First-principles data

Formula & Space group & Case & Method & Remark & Result \\
\hline
monoclinic ZnCd$_3$SSe$_2$Te & Cm & - & HSE03 & - & volume 28.0 Å³ per atom \\
tetragonal ZnNi$_4$AlP & P4/mmm & - & GGA-PBEsol & - & density of states within about 0.2 eV of the Fermi level 0.669 states/eV per atom; shear modulus (Hill average) 68.20 GPa; Young's modulus (Hill average) 182.1 GPa; elastic constant C11 266.5 GPa; elastic constant C12 125.1 GPa; elastic constant C13 152.2 GPa \\
tetragonal CaZnAl$_6$ & P4/mmm & - & LAK & - & density of states within about 0.2 eV of the Fermi level 0.222 states/eV per atom \\
tetragonal Ni$_4$GaAl$_3$ & P4/mmm & - & PET-OMat-S (machine-learned potential) & without LO-TO splitting & top optical phonon 347 cm⁻¹ \\
monoclinic Zr$_2$TaNbO$_8$F$_2$ & P2 & biaxially strained by +2.25% in the (001) plane & GGA-PBEsol & - & lowest optical phonon at the zone centre (negative if imaginary) 98.41 cm⁻¹ \\
HfNi2Ga & Fm-3m & on the lattice of TiNi2Ga & TPSS & - & net moment 0.00 μB per atom \\
Sn2HfSiO6 & R3 & -3% biaxial strain in the (0001) plane, other dimensions held & sX-LDA & - & calculated band gap 1.76 eV \\
Ge2SeTe & R3m & +3% biaxial strain in the (0001) plane & HSE & - & calculated smallest direct gap 1.376 eV \\